Computed values

| crystal | space group | system | theory | remark | net spin moment of the cell [μB] | largest spin moment on one atom [μB] |
|---|---|---|---|---|---|---|
| KCuTe | P6₃/mmc, #194 | Zn-on-Cu substitution, substitution level 1/8 | HSE06 | doubtful | 0.500 | 0.043 |